{"compound": "Cr1 H2 O4 Sc1", "space_group": "Cc", "method": "HSE06", "calculated VBM–CBM gap [eV]": 4.47}